Calculations on non-crystalline HfO2-TiO2-ZrO2-Al2O3 (molar ratio 62.1:21.1:11.6:5.3) with r2SCAN with HSE06's shift (remark: a learned potential made the glass) yield a calculated optical band gap (Tauc) of 4.30 eV and a RI at 633 nm of 2.176.
With r2SCAN with HSE06's shift, we obtain for amorphous Si74Y17Al9 oxynitride with 69% N (remark: a learned potential made the glass) a calculated optical band gap (Tauc) of 4.43 eV and a RI at 633 nm of 1.983.
Calculations on non-crystalline Hf0.87Al0.13O1.27N0.45 with r2SCAN with HSE06's shift (remark: a learned potential made the glass) yield a calculated optical band gap (Tauc) of 3.88 eV and a RI at 633 nm of 2.267.